{"compound": "brannerite-type V2ZnO6", "system": "-1% [001] uniaxial strain", "method": "vdW-DF-cx", "hole mass (harmonic mean over directions) [m_e]": 1.216}
{"compound": "Cd2SnS3", "space_group": "P-3m1", "method": "DFT-r2SCAN", "remark": "doubtful: the gap is so narrow that the bands may be inverted", "hole mass (harmonic mean over directions) [m_e]": 0.509}
{"compound": "ordered In0.4Ga0.6P", "space_group": "Imm2, orthorhombic", "system": "+1.6% (100) biaxial strain, out-of-plane dimension fixed", "method": "r2SCAN+D4", "hole mass (harmonic mean over directions) [m_e]": 0.230, "energy relative to the unstrained cell [meV/atom]": 6.836, "mean in-plane stress, positive in tension [GPa]": 2.993}
{"compound": "C6H3Cl2NO2", "space_group": "P21/m", "system": "at 4 GPa", "method": "PBEsol+D3", "hole mass (harmonic mean over directions) [m_e]": 3.322}
{"compound": "C16F8I2", "space_group": "P21/c", "system": "at 2 GPa", "method": "r2SCAN+D3(BJ)", "remark": "doubtful", "hole mass (harmonic mean over directions) [m_e]": 2.639}
{"compound": "Al2H2FBr3", "space_group": "P3m1, trigonal", "method": "MVS", "hole mass (harmonic mean over directions) [m_e]": 1.499}
{"compound": "Mg5SnSTeSe4", "space_group": "Cm", "method": "DFT-r2SCAN", "hole mass (harmonic mean over directions) [m_e]": 0.430}
{"compound": "Li2HgSiS3Se", "space_group": "Cm", "method": "DFT-r2SCAN", "remark": "doubtful", "hole mass (harmonic mean over directions) [m_e]": 1.430}